Calculated properties

With HSE06 ΔSCF on r2SCAN+rVV10 geometries, we obtain for a surface Zn atom (bonded to 4 O, and to O of the adsorbate; 2.5 Å below the adsorbate-free surface's top heavy atom) beside reacted CO (turned into CHO2 (with OH from the slab, on In and Zn)) on am-InGaZnO₄ with a surface OH concentration of 6.9 per nm² (coverage 0.86 per nm²) (remark: its lab check passed, but had no case like this; one small patch, and a learned potential made the glass; the surface is metastable, as it has a lower form; other products may be lower) an E_B(Zn 2p3/2) − E_B(substrate Zn 2p3/2) of 0.08 eV.